When the loss of F⁻ from LuF₃ on gas-phase electron attachment to leave neutral LuF₂ is calculated with ωB97M-V//ωB97X-D3(BJ) (remark: not checked against measurements), the thermochemical threshold at 0 K is 3.15 eV.